Al5Ga3Sb4As4 (Cm) / TASK / orientationally averaged effective hole mass (harmonic average) 0.223 m_e